DFT results

| formula | symmetry | system | theory | remark | result |
|---|---|---|---|---|---|
| monoclinic HfO2 | P21/c | F on O's site next to Nb on Hf's site, charge -1, spin 1/2, on the O site with 3 Hf at a mean 2.08 Å, about C1 symmetry, nucleus: Hf with 7 O at 2.01 to 2.29 Å, 4.01 Å from the atom with the most spin | HSE06 | hardly checked against measurements for such a metal; this charge is never the stable one; the isotropic part lacks core polarization | smallest-magnitude principal value of the ¹⁷⁷Hf hyperfine tensor 5.93 MHz; intermediate-magnitude principal value of the ¹⁷⁷Hf hyperfine tensor 6.29 MHz; largest-magnitude principal value of the ¹⁷⁷Hf hyperfine tensor 6.72 MHz |
| amorphous mixed oxide of indium, gallium and zinc in the atomic proportions 2:3:1 | - | O atom (bonded to 3 Ga; 2.56 Å from the defect) at an O vacancy holding one H (charge -1; as H on metal; the missing O was bonded to 1 In and 2 Ga; nearest metals Ga at 1.7 Å, In at 1.8 Å, Ga at 2.1 Å, Ga at 3.0 Å and Ga at 3.5 Å) | HSE06 on r2SCAN geometries | such values missed their lab check; a learned potential made the glass; the structure isn't a minimum in HSE06; metals trap two of the electrons, and in HSE06 such forms are almost never as stable as charge +1; includes a lasting rearrangement of the glass | electric quadrupole coupling constant C_Q of the O-17 nucleus 5.03 MHz |
| GaN(10-10) surface with each top-layer Ga capped by one NH2 and each top-layer N by one H | - | band of the antisymmetric N-H stretch of weakly hydrogen-bonded NH2 bonded to Ga and Hf (one mode per cell) at the reacting site after the step N-H* + HfCl4 → N-HfCl3* + HCl, 1.0 nm² per periodic cell | r2SCAN+rVV10 | the product may have lower forms | harmonic vibrational frequency 3474 1/cm; harmonic vibrational frequency upon H-to-D isotopic substitution 2556 1/cm |
| second transition state in the aqueous oxidation of the Si-Ge bond of SiH3-GeH3 (a cluster model of SiGe) by H2O2 with HF | - | 3 further explicit waters, etchant at 1 mol/L, its parts already together, multistep oxidation; at this point: Ge-O forms, Si-Ge breaks, O-O breaks and 2 H transfers | B3LYP-D4/C-PCM | - | Si-Ge bond distance (bond to the leaving group) 2.495 Å; unsigned wavenumber of the imaginary mode 526 1/cm |
| amorphous mixed oxide of indium, gallium and zinc in the atomic proportions 2:1:2 | - | O atom (bonded to 1 In, 1 Ga and 2 Zn; 3.51 Å from the defect) at an O vacancy (charge +2; the missing O was bonded to 2 In and 1 Zn; nearest metals In at 2.3 Å, Zn at 2.6 Å, Zn at 2.8 Å, In at 2.9 Å and Zn at 3.2 Å) | LAK on r2SCAN geometries | such values missed their lab check; a learned potential made the glass | electric quadrupole coupling constant C_Q of the O-17 nucleus 1.02 MHz |
| monoclinic ZrO2 | P21/c | C on O's site next to Mg on Zr's site, charge -1, spin 1/2, on the O site with 3 Zr at a mean 2.09 Å, about C1 symmetry, nucleus: Zr with 6 O at 2.05 to 2.29 Å and 1 C at 2.61 Å, 2.61 Å from the atom with the most spin | PBEsol on HSE06 geometries | this charge is never the stable one; the isotropic part is numerically unsure by about 3 MHz; the isotropic part lacks core polarization | ⁹¹Zr isotropic hyperfine coupling constant -58.5 MHz |
| single Cr atom adsorbed at a close-packed step of Ag(100) | - | - | RPBE | the same calculation in r2SCAN+rVV10 missed its lab check on metal adatoms | adsorption energy of the adatom attached to the step from the lower terrace, free-atom reference (negative = bound) -1.894 eV |
| the reaction Zr(MeCp)(CH3)* → Zr(MeCp)* + CH3* on Al-terminated D023-ZrAl3(110) | - | - | harmonic transition-state theory on r2SCAN+rVV10//rev-vdW-DF2 | the same calculation in rev-vdW-DF2 missed its lab check on barriers | log10(kf/s⁻¹) at 200 °C 7.1; log10(kf/s⁻¹) at 300 °C 8.3; log10(kf/s⁻¹) at 400 °C 9.1; 300 °C reverse rate constant per site at unit coverages, log10(k/s⁻¹) 6.9 |
| Al(CH3CH(CH2)CH3)F2(ad) dissociation to Al(CH3CH(CH2)CH3)F(ad) + F(ad) over NiAl(100) (Al termination) | - | - | rev-vdW-DF2 | this method puts whole depositions too far uphill | ΔE_rxn (species adsorbed separately) 0.11 eV |
| gas-phase protolysis MoH2(EtCp)2 + N2H4 → MoH(NH2NH)(EtCp)2 + H2 | - | - | ωB97M-V//ωB97X-D3(BJ) | this method missed its lab check on transition metals' reaction enthalpies | H(products) − H(reactants) at 298 K 45.4 kJ mol⁻¹; free enthalpy of reaction ΔrG at 100 °C and 1 bar 66.5 kJ mol⁻¹; free enthalpy of reaction ΔrG at 200 °C and 1 bar 71.5 kJ mol⁻¹; free enthalpy of reaction ΔrG at 300 °C and 1 bar 76.1 kJ mol⁻¹; free enthalpy of reaction ΔrG at 400 °C and 1 bar 80.4 kJ mol⁻¹ |
| HCO on Cp-precovered Mo(321) (2.4 Cp/nm²) | - | slab cell with a surface area of 1.67 nm² | optB88-vdW//rev-vdW-DF2 | the same calculation in rev-vdW-DF2 missed its lab check on clean surfaces; the layer rearranges into a lower form than its reference; the clean surface's cell may differ in width | ΔE_ads relative to the clean surface (positive = weaker adsorption) 0.11 eV |
| zinc blende Si0.5Ge0.5 | - | Cd_Si center, an ordered alloy, charge 0, spin 1, about C3v symmetry, nucleus: Ge with 3 Si at 2.37 Å and 1 Cd at 2.50 Å, 4.21 Å from the atom with the most spin | HSE06 | the ground state is unsure; probably depends on the cell's size; rough, as it's sensitive to the k-mesh; the isotropic part lacks core polarization | isotropic component of the germanium-73 hyperfine tensor 4.82 MHz; b(⁷³Ge) (hyperfine tensor with A∥ = a + 2b) 0.36 MHz |